DFT results

Formula & System & Method & Remark & Result & measured \\
\hline
In(001) deposited on FePt(101) & - & r²SCAN+rVV10 & - & W_sep 2.31 J/m²; shortest nearest-neighbor distance across the interface 2.66 Å; contact potential -0.80 eV & - \\
LaTe(100) deposited on AlN(10-10) & - & r²SCAN+rVV10 & - & shortest nearest-neighbor distance across the interface 2.60 Å; interfacial dipole -0.51 eV & - \\
Mg2PN3(100) deposited on GaSb(110) & - & r²SCAN+rVV10 with HSE06 band edges & - & VBO (Mg2PN3 relative to GaSb) -0.29 eV; CBO (Mg2PN3 relative to GaSb) 4.24 eV & - \\
Sn_Si substitutional impurity at the NiSi(212)∥Si(001) interface & sheet concentration of 0.56×10¹⁴ atoms/cm² & DFT-r2SCAN & the contact is strongly strained; an idealized interface; this method failed its lab check & dopant segregation energy (interface minus Si bulk) -0.46 eV; bulk-to-interface segregation energy ΔE_seg (NiSi bulk reference) -0.94 eV & - \\
R-3m Sb(0001) on R-3c Fe2O3(0001) & - & r²SCAN+rVV10 with HSE06 band edges & this method failed a lab check: a barrier's change between two metals on one substrate & Schottky barrier to the conduction band 1.58 eV; Schottky barrier to the valence band 1.86 eV & - \\
a-ZrO2 with a crystalline TiZrC2 overlayer & - & DFT-r2SCAN & a learned potential made the glass & work function Φ of the detached electrode 3.957 eV; unrelaxed Wad 1.977 J/m² & - \\
tetragonal MoO2(100) deposited on HfS2(0001) & - & r²SCAN+rVV10 & this method failed a lab check: work of separation & W_sep 0.24 J/m² & - \\
P6/mmm NbB2(11-20) on Cmc21 Si2N2O(110) & - & r²SCAN+rVV10 & this method failed a lab check: work of separation & W_sep 2.17 J/m² & - \\
SiO2(101) [P4_12_12] deposited on WSe2(0001) & - & r²SCAN+rVV10 & - & W_sep 0.34 J/m²; shortest nearest-neighbor distance across the interface 2.66 Å; interfacial dipole 2.05 eV & - \\
LaZn5(10-10)/CuAlTe2(001) & - & r²SCAN+rVV10 with HSE06 band edges & this method failed a lab check: a barrier's change between two metals on one substrate & Schottky barrier to the conduction band 1.49 eV; Schottky barrier to the valence band 0.62 eV & - \\
ZnTe(100) deposited on cubic CdSe(100), coincidence cell 3 & - & r²SCAN+rVV10 & - & VBO (ZnTe relative to CdSe) 0.85 eV & the interface of ZnTe with CdSe: valence band offset = 0.7 eV (ZnTe's edge is the higher, derived from conduction offset and gaps) \\
Mg(10-10) deposited on SrMg2As2(10-11) & - & r²SCAN+rVV10 & this method failed a lab check: work of separation & W_sep 0.71 J/m² & - \\
Mo2GaC(0001) deposited on ZrS3(001) & - & r²SCAN+rVV10 & - & shortest nearest-neighbor distance across the interface 2.34 Å; interfacial dipole 0.14 eV & - \\
a-Y2O3–GaAs interface & - & dielectric-dependent PBE0 & a learned potential made the glass; this method failed its lab check & calculated forbidden gap width of the dielectric 5.464 eV & - \\
Ag2SO4(001) deposited on Ba3Nb2O8(0001) & - & r²SCAN+rVV10 with HSE06 band edges & - & VBO (Ag2SO4 relative to Ba3Nb2O8) 1.43 eV; CBO (Ag2SO4 relative to Ba3Nb2O8) -1.59 eV & - \\
NbRh3/diamond(001) metal-semiconductor junction & - & DFT-r2SCAN & - & interfacial energy σ 4.29 J/m² & - \\
Cu(111) on a NbN(110) substrate & - & r²SCAN+rVV10 & - & vertical distance across the interface 2.16 Å & - \\
a-Pr0.6Al0.4O1.5–GaN interface & - & r²SCAN with hybrid band edges & a learned potential made the glass; 4f levels left out & valence-edge offset (barrier for holes) 0.639 eV & - \\
BaTe(100) deposited on CsHgF3(100) & - & r²SCAN+rVV10 & - & W_sep 1.43 J/m²; shortest nearest-neighbor distance across the interface 2.47 Å; interfacial dipole -0.13 eV & - \\
Pm-3m Ti3InN(111) on Pmmn Ag3Sn(100) & - & r²SCAN+rVV10 & - & W_sep 2.69 J/m²; shortest nearest-neighbor distance across the interface 2.84 Å; contact potential 0.07 eV & - \\
CoAl(100) deposited on ZnAs2(100) & - & r²SCAN+rVV10 & this method failed a lab check: work of separation & W_sep 3.13 J/m² & - \\
CdZnTe2(100) [zincblende (110)] deposited on BaZnOS(110) & - & r²SCAN+rVV10 with HSE06 band edges & - & VBO (CdZnTe2 relative to BaZnOS) 0.32 eV; CBO (CdZnTe2 relative to BaZnOS) -1.53 eV & - \\
Ba3SnO(110) deposited on PrMg2(111) & - & r²SCAN+rVV10 & - & W_sep 0.77 J/m²; shortest nearest-neighbor distance across the interface 3.22 Å; contact potential -2.04 eV & - \\
a-HfSiO4 with a crystalline TiZrC2 overlayer, with 4.5 O/nm² at the interface & - & r²SCAN with HSE06 band edges & a learned potential made the glass; doubtful & Schottky barrier to the valence band 4.77 eV & - \\
YAg/4H-SiC(0001) metal-semiconductor junction & - & DFT-r2SCAN & - & interfacial energy σ 1.62 J/m² & - \\
NdMg2(110)/Dy2O3(110) & - & r²SCAN+rVV10 with HSE06 band edges & this method failed a lab check: a barrier's change between two metals on one substrate; 4f levels left out & Schottky barrier to the conduction band 0.86 eV; Schottky barrier to the valence band 4.63 eV & - \\
Mg5Ga2/6H-SiC(000-1) metal-semiconductor junction & - & DFT-r2SCAN & - & interfacial energy σ 1.26 J/m² & - \\
VB on ZnO(10-10) & - & r²SCAN with HSE06 band edges & this method failed its lab check & Schottky barrier to the conduction band -0.20 eV; Schottky barrier to the valence band 2.70 eV & - \\
Hf5Si3/Si(001) metal-semiconductor junction, with interfacial W & - & r²SCAN with HSE06 band edges & this method failed its lab check & Schottky barrier to the conduction band 0.27 eV; Schottky barrier to the valence band 0.84 eV & - \\
substitutional Sb on the As site at the In0.25Ga0.75As/GaAs(001) interface & sheet concentration of 1.56×10¹⁴ atoms/cm² & DFT-r2SCAN & - & bulk-to-interface segregation energy ΔE_seg (GaAs bulk reference) 0.00 eV; bulk-to-interface segregation energy ΔE_seg (In0.25Ga0.75As bulk reference) -0.04 eV; impurity energy difference (In0.25Ga0.75As bulk minus GaAs bulk) 0.04 eV; change in the band offsets of In0.25Ga0.75As relative to GaAs 0.00 eV & - \\
LaB6(111) deposited on CaGa4O7(110) & - & r²SCAN+rVV10 & this method failed a lab check: work of separation & W_sep 1.46 J/m² & - \\
InGaP2(112) [zincblende (110)] deposited on AlInP2(100) [zincblende (110)], coincidence cell 3 & - & DFT-HSE06 & not checked against measurements & VBO (InGaP2 relative to AlInP2) 0.24 eV; CBO (InGaP2 relative to AlInP2) -0.15 eV & - \\